NiCo4Pd [P3m1] (with the lattice vectors of PtCo4Pd) was studied in PBEsol (remark: doubtful), where its MCA energy (positive for easy-axis anisotropy) equals 0.077 meV atom⁻¹ and its E_MCA/V (easy axis positive) equals 1.013 MJ/m³.